Computed values

We ran EAM (force field) on tetragonal Al5CoWTi3 (space group P4mm) (remark: doubtful: it relaxed to a cell whose proportions differ from the given one's by over 8%) and found that its lowest zone-center optical phonon frequency (negative if imaginary) is 34.51 cm-1.
When tetragonal Ti4CuNi2Pt (space group P4mm) is calculated with HSE06 hybrid DFT, the lowest zone-center optical phonon frequency (negative if imaginary) is 46.48 cm-1.
When Ge4SOTe2 (space group Fmm2) is calculated with PET-MAD-S 1.6 (machine-learned potential), the lowest zone-center optical phonon frequency (negative if imaginary) is 38.93 cm-1.
We ran PET-OMat-S (machine-learned potential) on hcp copper and found that its lowest zone-center optical phonon frequency (negative if imaginary) is 101.7 cm-1.